## Hf2WTiO8 (Imm2)
HSE06 results
electronic DOS in a window of about ±0.4 eV centered on the Fermi energy: 0.070 states/eV per atom
degree of spin polarisation around EF: 99.50 %
maximum site-projected spin moment: 0.746 μ_B